DFT results

According to r2SCAN+rVV10, the reaction In(Me2amd)* + H(Me2amd)(g) → In(Me2amd)2* + H* (on O) (Me2amd = N,N'-dimethylacetamidinate) at a top In atom (originally bonded to 5 O) on bare bixbyite In2O3(111) (1.78 nm² cell) (remark: not checked against measurements; a state may be metastable) has a ΔE_rxn for the ligand-uptake step of -0.24 eV.
At the ωB97M-V//r2SCAN+rVV10 level, the ligand transfer F* + SiF2Cl2 → Cl* + SiF3Cl, which hands Cl to a top La atom (originally bonded to 9 F) on LaF3(0001) (1.33 nm² cell) (remark: r2SCAN+rVV10 missed its lab check on barriers; a higher saddle may lie on the way; other bonds change too; the saddle covers only part of the step) shows an E_a,rev (from the adsorbed products) of 0.83 eV.
At the r2SCAN+rVV10//rev-vdW-DF2 level, the dissociation of adsorbed SiCl4 into adsorbed SiCl3 and adsorbed Cl on the Si-terminated (011) surface of IrSi (b < a < c setting) precovered with 7.6 Si per nm² (supercell area of 1.57 nm²) (remark: the same calculation in rev-vdW-DF2 missed its lab check on clean surfaces' barriers; the saddle is mainly another motion than the bond's breaking; it binds differently on the clean surface) shows an E_TS(covered) − E_TS(clean), both relative to the gas phase of -0.30 eV.
At the rev-vdW-DF2 level, the band of the antisymmetric Si-Cl stretch of Cl bonded to Si (mixed with the skeletal bend at Si bonded to three Cl and O; 3 modes per cell) at the reacting site after the step Hf-O-H* + SiCl4 → Hf-O-SiCl3* + HCl (earlier: HfCl4 binds at O-H and loses Cl as HCl, then H2O replaces the grafted group's Cl with OH, releasing HCl (three times)) on hydroxylated α-cristobalite SiO2(101) (single silanols, 4.9 OH/nm²) (1.6 nm² surface cell) (remark: such values missed their lab check in r2SCAN+rVV10; the product may have lower forms) shows an intensity-weighted mean harmonic frequency of 593 1/cm.